First-principles data

When a neutral vacant tellurium site (Va$_\text{Te}$) (site 2 of 2) in NbWSe$_3$Te in P3m1 (48 atoms per supercell, pure elements as reference) is calculated with r²SCAN (remark: doubtful: it includes the strain energy of another functional's geometry), the defect formation energy is 2.06 eV.
We ran r2SCAN+SOC on a neutral vacant silicon site (Va$_\text{Si}$) (next to 2 Co, 4 Ni and 3 Pt) in CoPt$_4$Ni$_3$Si$_4$ in Pm (24 atoms per supercell, pure elements as reference) (remark: doubtful: it includes the strain energy of another functional's geometry) and found that its defect formation energy is 2.79 eV.